{"formula": "C3N2H4I", "sg": "C2/m", "xc": "rVV10", "volume per atom [Å³ per atom]": 12.5}
{"formula": "Cs2NaScH6", "sg": "Fm-3m", "case": "V_H^{0}, supercell of 40 atoms", "xc": "HSE06 hybrid DFT", "mean outward displacement of first-shell atoms from the defect site [Å]": 0.085, "largest displacement of a host atom [Å]": 0.090}
{"formula": "NbMoS3Se", "sg": "Cm", "xc": "r2SCAN+D3(BJ)", "net magnetic moment μ [Bohr magnetons per atom]": 0.08}
{"formula": "NbCo2", "sg": "Fd-3m", "case": "Fe substituting for Nb, 1 in 8", "xc": "r2SCAN meta-GGA", "remark": "doubtful: the cells may be in different spin or electronic states, so their differences needn't come from the stated change", "substitution energy E_sub [eV]": -2.03}